Calculated properties

MgO [Fm-3m], N on O's site next to Ti on Mg's site, charge 0, spin 1/2, about C4v symmetry, nucleus: Mg with 5 O at 2.09 to 2.14 Å and 1 N at 2.12 Å, 2.91 Å from the atom with the most spin, mean of 4 alike; r²SCAN on HSE06 geometries (remark: the isotropic part lacks core polarization); isotropic hyperfine constant a(²⁵Mg): 0.48 MHz; b(²⁵Mg) = (A∥ − a)/2: -0.17 MHz